Compound, Space group, System, Method, Result
Sc2Pt2In, P4/mbm, compare: mixture, BEEF-vdW, BEEF-vdW formation energy -1.019 eV per atom; Bayesian error estimate for the energy of formation (BEEF-vdW) 0.126 eV per atom; ensemble spread of the energy of decomposition into competing phases 17 meV per atom; proportion of ensemble members predicting it to be more stable than the competing-phase mixture 86 %
KSrI3, Cmcm, -, a fit to the RPA's screening (on r²SCAN's bands), range-separation parameter μ 1.16 Å⁻¹
Pt5CuGa2, I4/mmm, -, r2SCAN, ρ 16.85 g cm⁻³; signed distance to the hull of all other phases (positive above) 18 meV per atom; cohesion energy 5.23 eV per atom; DOS at EF 0.38 per eV per atom
ZrMoI2Cl5, Pc, -, r²SCAN+U, ρ 3.20 g cm⁻³